According to PBEsol ΔSCF on r²SCAN+rVV10 geometries, a surface Zn atom (bonded to 4 O; 1.2 Å below the adsorbate-free surface's top heavy atom; one of 3 alike) beside the adsorbed product of the step O-H* + InMe2(dmp) → O-InMe(dmp)* + CH4 (dmp = 3-dimethylaminopropyl) on hydroxylated wurtzite ZnO(0001), with 5.6 bridging OH per nm² (coverage 0.92 per nm²) (remark: its lab check passed, but had no case like this; the slab has an unscreened polarization field; the slab's own field lowers the top's lines by roughly 0.2 eV against the substrate's; the product may have lower forms) has a ΔBE(Zn 2p3/2) vs. the substrate peak of 0.50 eV.